Simulation summary

[r2SCAN+rVV10] trigonal Ba6N3H2I (#164): in-plane (ab) electron effective mass = 0.76 m₀, electron mass parallel to the c-axis = 1.2 m₀
[r2SCAN] monoclinic KGeNbO5 (#15): conduction-band effective mass at 2° from the c axis = 0.61 m₀, electron effective mass along b = 1.9 m₀, electron effective mass at 2° from the normal to the bc plane = 3.3 m₀